DFT results

CdAs2PbO6 (R3) by HSE → theoretical minimum direct band gap 2.240 eV